G0W0@ωB97X-D3(BJ)//ωB97X-D3(BJ) predicts that gaseous Bi(NMe2)3 (name: tris(dimethylamido)bismuth) (remark: not checked against measurements) has a binding energy of occupied level 2 (counted from the highest, with levels of like energy grouped) of 7.8 eV, a binding energy of occupied level 3 (counted from the highest, with levels of like energy grouped) of 8.7 eV, a binding energy of occupied level 4 (counted from the highest, with levels of like energy grouped) of 9.9 eV, a binding energy of occupied level 5 (counted from the highest, with levels of like energy grouped) of 10.8 eV, a binding energy of occupied level 6 (counted from the highest, with levels of like energy grouped) of 11.3 eV and a binding energy of occupied level 7 (counted from the highest, with levels of like energy grouped) of 12.7 eV.